compound & case & theory & remark & r(Ti-F) at the TS, bond formed [Å] & fluorine-hydrogen distance in the transition-state geometry, for the bond that breaks [Å] & ν_imag of the transition state (lower bound) [cm⁻¹] \\
\hline
fluorinated anatase TiO2(001), with 4.7 terminal F per nm² & etch step *TiF + HF(g) → *TiF-F + H (on 1 O) (HF splitting its H-F bond), 1.28 nm² cell & r2SCAN+rVV10 & the saddle covers only a later part of the step & 2.09 & 1.06 & 335 \\